Calculated properties

We ran r2SCAN, intrinsic part, bands filled at 300 K on alpha-tungsten monoboride and found that its collinear spin Hall conductivity from r2SCAN with spins parallel to the spin current is 39 ħ/e S/cm and its spin Hall conductivity σSH from the r2SCAN meta-GGA is -202 ħ/e S/cm. When the (100) surface of Fe2NiSi in Fm-3m is calculated with r²SCAN, the work function Φ is 4.41 eV. We ran HSE06 with spin-orbit coupling where it matters, at 300 K on Ge₂SeS in #11 (carriers: electrons) and found that its density of states effective mass for electrons mde with the HSE06 hybrid functional is 0.24 m₀. When Mo₄KO₆ in #127 is calculated with r²SCAN, the width of the transparency window above the lowest plasmon is 0.00 eV, the hyperbolic window width ΔE is 0.12 eV, the chroma C* is 1, the L* value is 64, the red–green coordinate a* is 1 and the CIELAB yellow-blue coordinate b* is 1. We ran r²SCAN on the (213) surface of SiTe₂ (silicon ditelluride) in #122 (remark: may be polar) and found that its specific surface energy is 0.43 J m-2. We ran r²SCAN on Ca3Mn2P4 in C2/m and found that its magnetic moment is 0.00 μB per atom. When MgCdIn2 in P4/mmm is calculated with phonons alone in r2SCAN, at 300 K, the electronic mean free path ℓ at T = 300 K calculated with r²SCAN is 10.8 nm. When Ga₂CdHg₃Mg₂Cu₂Te₁₀ in #5 (temperature: 300) is calculated with r²SCAN, the maximum directional lattice thermal conductivity at 300 K from the Boltzmann transport equation with r2SCAN is 1.00 W/m·K, the isotropic average of the lattice thermal conductivity tensor at 300 K without isotopic disorder (phonon Boltzmann equation, r2SCAN meta-GGA) is 0.84 W/m·K, the proportion of heat-carrying phonon scattering due to four-phonon interactions in an r2SCAN BTE calculation at 300 K is 30.9 %, the thermal-conductivity-weighted median phonon mean free path at 300 K from r2SCAN BTE calculations is 9.9 nm, the lattice contribution to the thermal conductivity along a at 300 K (Boltzmann transport, r2SCAN functional) is 0.98 W/m·K and the lattice contribution to the thermal conductivity along b at 300 K (Boltzmann transport, r2SCAN meta-GGA) is 0.51 W/m·K. When Li₃Ge in #193 is calculated with r2SCAN, for the best-conducting or the mean polarisation, the lowest plasmon energy ħω_p (highest-conductivity or averaged polarization) is 3.57 eV. We ran strained cells' levels (r2SCAN, without spin-orbit coupling) on TaCu₃Te₂Se₂ in #216 (temperature: 900, bands: hse06, carriers: electrons, doping: 19) and found that its conduction-band deformation potential is 1.9 eV. We ran r²SCAN on HgGa4P4Se in R3m and found that its mass density is 5.22 g/cc, its ΔE vs. competing phases is 29 meV/atom and its cohesive energy is 3.23 eV per atom. When the (230) surface of Zn₄Te₃S in #26 is calculated with r²SCAN, the ionization potential is 5.67 eV. We ran r²SCAN on CuNaSi in #62 and found that its magnetic moment is 0.00 μB per atom. We ran r²SCAN on BaAlGe in P-6m2 and found that its cell volume per atom is 28.5 Å^3/atom. When the (110) surface of SrLaAlO₄ (LSAO) in #107 is calculated with r²SCAN, the specific surface energy is 1.32 J m-2. We ran HSE06 on Al₂BeGeN₄ in #31 and found that its calculated band gap is 5.23 eV. When the (100) surface of NbTiLa₂O₃N₃ in #4 is calculated with r²SCAN, the specific surface energy is 1.15 J m-2. When SrCaVMoO6 in P21 (metal: Ca) is calculated with r²SCAN, the reduction potential vs. Ca is 1.56 V, the Ca capacity of the first reduction step is 72 mAh/g, the oxidative stability limit versus calcium is 1.81 V and the Ca capacity of the first oxidation step is 72 mAh/g. When Ba2La2Nd2Mg3HfTa2O18 in P21/c is calculated with r²SCAN, the mass density is 7.39 g/cc and the ΔE vs. competing phases is 24 meV/atom. We ran r²SCAN on Al₂SmC₂ in #164 and found that its cell volume per atom is 13.3 Å^3/atom. When LiF (lithium fluoride) in #194 is calculated with a symmetry test for piezoelectricity, the maximum electromechanical coupling coefficient k_t² is 0.0 %, the d33,max is 0.0 pC/N, the absolute c-axis piezoelectric strain coefficient d33 is 0.0 pC/N, the e33,max is 0.00 C/m2, the largest thin-film transverse piezoelectric coefficient e31,f is 0.00 C/m2 and the largest g33 over all crystal orientations is 0.0 mV m/N. We ran DD-RSH-CAM with spin-orbit coupling on GaBe₂LiSe₄ in #82 and found that its calculated DD-RSH-CAM Eg(min. direct) − Eg(fundamental) is 0.00 eV. We ran derived from AMSET without the carriers' screening of phonons (r2SCAN's bands fitted to HSE06's, with spin-orbit coupling), and from the phonons' Boltzmann equation (r2SCAN) on CdZnSbAs in P212121 (temperature: 300) and found that its maximum p-type thermoelectric figure of merit at 600 K (κL scaled from 300 K) is 0.66. We ran HSE06 on NbVTe2Cl6O2F8 in Cm and found that its calculated Eg^dir is 4.03 eV and its calculated energy gap including spin-orbit interaction is 4.00 eV.